Simulation summary

Formula & System & Method & Remark & Result \\
\hline
phosphorus incorporated at one Si lattice site 4.4 Å beneath the Si-terminated (111) surface of TiSi2 (C54) & a < b < c setting & rev-vdW-DF2 & this method missed its lab check on pure metals; the clean surface is partly reconstructed & energy change on replacing one silicon atom with phosphorus drawn from gaseous PH3 less 3/2 H2, the removed atom going to solid silicon -0.66 eV \\
amorphous In-Ga oxide (In:Ga = 1:1) & O atom (bonded to 3 In; 3.49 Å from the defect) at interstitial H (charge +1; as a hydroxyl; nearest metals Ga at 2.4 Å, In at 2.6 Å, In at 2.6 Å, In at 2.9 Å and In at 3.2 Å) & r2SCAN & such values missed their lab check; a learned potential made the glass & ¹⁷O NMR quadrupolar coupling parameter C_Q 4.68 MHz; asymmetry ηQ of the quadrupole coupling tensor 0.45 \\
a-InGaZnO4 cooled at a rate of 270 × 10¹² K/s & O atom (bonded to 1 In, 1 Ga and 2 Zn; 3.23 Å from the defect) at an O vacancy holding two H (charge +2; as one H on metal and a hydroxyl; the missing O was bonded to 1 In, 1 Ga and 2 Zn; nearest metals Ga at 1.8 Å, Zn at 2.1 Å, In at 2.3 Å, Zn at 2.5 Å and Zn at 3.3 Å) & HSE06 on r2SCAN geometries & such values missed their lab check; a learned potential made the glass; the sign means little, as η is near 1 & ¹⁷O NMR quadrupolar coupling parameter C_Q -3.02 MHz \\
NH2/NH-terminated amorphous Si3N4 (4.3 NH2/nm², 4.3 NH/nm²) & reaction N-H* + MoOF4 → N-MoOF3* + HF at a full inhibitor layer of acetylacetone (enol) (bound by Hacac + NH2* → C5H7O2* + NH3; 3.4 per nm²), less one molecule per cell,, 1.16 nm² surface unit cell, gas-phase pressure of 10 Pa & transition-state theory on rev-vdW-DF2//r2SCAN+rVV10 & not checked against measurements; its edge-sharing tetrahedra may be unusually reactive; one patch of a glass that a learned potential made; the slab has a lower form; with estimated vibrations & activation energy of the reaction from the adsorbed state, from the local Arrhenius slope at 400 °C 1.82 eV; log k (base 10, k in s⁻¹) for the surface reaction from the adsorbed state at 400 °C -0.4; log10 γ (γ = reaction probability per collision) at 400 °C -10.1 \\
adsorbed Ta cluster of size n = 3 on Mo(110) & lowest-energy structure found, unreacted with the surface & RPBE & the same calculation in r2SCAN+rVV10 missed its lab check & energy released per atom when isolated adatoms aggregate into the cluster (positive if exothermic) 0.44 eV; binding energy of one atom to the rest of the adsorbed cluster, relative to an isolated adatom (positive if bound) 0.79 eV; energy per metal atom referenced to the bulk phase of the metal 0.62 eV; per-atom atomization energy of the supported cluster, to free atoms and the bare surface 6.85 eV \\
a 3-atom Au cluster on Ru(0001), with a full layer of H in fcc hollows & lowest form found, unreacted with the surface & r2SCAN+rVV10 & this method missed its lab check; rests on an intact structure that is metastable against reacting with the surface & energy released per atom when isolated adatoms aggregate into the cluster (positive if exothermic) 0.55 eV; binding energy of one atom to the rest of the adsorbed cluster, relative to an isolated adatom (positive if bound) 1.51 eV \\
single Zr atom on suspended single-layer 1H-TaS2 with one V_S in the top face & relaxed adsorption configuration, approached from below & rev-vdW-DF2 & - & net atomic charge of Zr from Bader analysis 1.58 e; m_Hirshfeld(Zr) 0.00 μ_B; total magnetic moment 0 μ_B; r_min(Zr–S) 2.32 angstrom; r_min(Zr–Ta) 3.12 angstrom \\
Si(001)-(2×1) surface terminated with hydrogen except at the reaction site & band of the antisymmetric Si-H stretch of SiH3 bonded to Ge (2 modes per cell) at the reacting site after the step Si2H6(g) → SiH3* + SiH3* (at neighbouring atoms of two dimers in one row (bare Si and bare Ge)), 2.4 nm² surface cell & r2SCAN+rVV10 & the product may have lower forms & harmonic band position averaged over modes with intensities as weights 2218 cm-1; anharmonic frequency (Morse estimate) 2142 cm-1; harmonic wavenumber ν̃ of the deuterated analogue (D instead of H) 1603 cm-1 \\